{"compound": "aminated monoclinic HfO2(001), with 3.8 bridging NH2 and 3.8 bridging OH per nm²", "system": "F atom (bonded to Mo; accepting an H bond from N, accepting an H bond from O; one of 4 alike) of intact adsorbed MoF6, coverage 0.95 per nm²", "method": "r²SCAN ΔSCF on r²SCAN+rVV10 geometries", "remark": "not checked against measurements; the surface is metastable, as it has a lower form; at best metastable, as a reacted form is lower", "F 1s core-electron binding energy shift (ΔCEBE) relative to F bound to Mo in an isolated MoF6 molecule [eV]": -3.63, "initial-state contribution to the F 1s core-level shift relative to F bonded to Mo in gas-phase MoF6 [eV]": -2.25, "F 1s BE shift due to final-state effects, referenced to F bound to Mo in MoF6 vapor [eV]": -1.38}